DFT results

We ran r2SCAN ΔSCF on r2SCAN+rVV10 geometries on a Cl atom (bonded to Al of the surface) of reacted SiH2Cl2 (split into ClH2Si (on Al) and Cl (on Al)) on bare Al(111) (coverage 0.91 per nm²) (remark: its lab check passed, but had no case like this; other products may be lower) and found that its binding energy Eb of the chlorine 2p3/2 level with respect to the Fermi energy after calibration to one experimental line is 198.26 eV.

We ran r2SCAN-D4/SMD//B3LYP-D4 on the aqueous cleavage of the Si-H bond of SiH(SiH3)2-H (a cluster model of silicon) by HF (3 further explicit waters, etchant at 1 mol/L, associative path) (remark: this method missed its lab check) and found that its Gibbs free energy of the reactant complex relative to the separated reactants at 25 °C is 29.1 kJ/mol, its Gibbs free energy of the first transition state (Si-F bond formation and 2 H transfers) relative to the separated reactants at 25 °C is 80.8 kJ/mol, its G(adduct intermediate) − G(separated reactants) at 25 °C is 81.2 kJ/mol and its Gibbs free energy change from the separated reactants to the product complex at 25 °C is -22.5 kJ/mol.

When the reaction CHCHCHC* → CCHCHC* + H* on Rh(211) is calculated with optB88-vdW//rev-vdW-DF2 (remark: not checked against measurements), the ΔrE for separately adsorbed species is 0.01 eV.

When D022 tantalum trialuminide [No. 139] (DFT-r2SCAN optimised crystal structure) is calculated with PBEsol + Boltzmann transport with a constant mean free path (remark: the same calculation in r2SCAN missed its lab check; the mean Hall coefficient's sign depends on the scattering that is assumed), the normal Hall coefficient at 295 K (low field along a, negative for n-type conduction) is -11.1 ×10⁻¹⁰ m³/C, the normal Hall coefficient at 295 K in a weak magnetic field parallel to c (negative for n-type conduction) is 36.2 ×10⁻¹⁰ m³/C and the direction-averaged initial slope dρ_H/dB of the ordinary Hall resistivity at 295 K (negative if electron-like) is 4.69 ×10⁻¹⁰ m³/C.

When gaseous NbH4 (name: niobium tetrahydride) is calculated with binary-encounter-Bethe (BEB) theory on Hartree-Fock orbitals with an ωB97M-V threshold (remark: not checked against measurements; Hartree-Fock's electronic state may differ from DFT's), the total electron ionization cross section at 10 eV is 0.125 Å², the total electron ionization cross section at 12 eV is 0.283 Å², the total electron ionization cross section at 15 eV is 1.53 Å², the total electron ionization cross section at 20 eV is 3.47 Å², the total electron ionization cross section at 30 eV is 5.61 Å² and the total electron ionization cross section at 50 eV is 6.84 Å².

When one impact of a neutral 50 eV Ar atom on bare Si(100), with buckled dimers (p(2×2)) (incident at 75° from the normal, on a line that passes 1.56 Å from Si at the top and 1.55 Å from Si 0.7 Å below the top, slab at 0 K, depths below the host's highest atom, negative above it) is calculated with r2SCAN molecular dynamics (remark: one trajectory, not a mean), the projectile kinetic energy at 0.8 fs is 50.00 eV, the projectile kinetic energy at 5 fs is 50.01 eV, the projectile kinetic energy at 9.2 fs is 50.02 eV, the projectile kinetic energy at 13.4 fs is 50.06 eV, the projectile kinetic energy at 17.6 fs is 50.08 eV and the projectile kinetic energy at 21.7 fs is 50.03 eV.

We ran scalar-relativistic LDA on a pair of neutral N and La atoms in vacuum (energies in the center-of-mass system, classical scattering by the repulsive branch of the lowest state identified) (remark: not checked against measurements) and found that its diffusion cross section at 100 eV is 2.92 Å², its diffusion cross section at 300 eV is 1.78 Å², its diffusion cross section at 1000 eV is 0.862 Å² and its diffusion cross section at 3000 eV is 0.391 Å².

We ran DFT-r2SCAN on a Ga atom (bonded to 4 O; 2.54 Å from the defect) at interstitial H (charge -1; as H on metal; nearest metals Ga at 1.7 Å, In at 2.3 Å, Ga at 2.5 Å, Ga at 2.6 Å and Zn at 3.1 Å) in a-InGaZnO4 (cooling rate 270 K/ps) (remark: such values missed their lab check; a learned potential made the glass; usually not the lowest form at this charge) and found that its ⁷¹Ga quadrupole coupling C_Q (eQV_zz/h) is -11.7 MHz and its EFG tensor asymmetry is 0.57.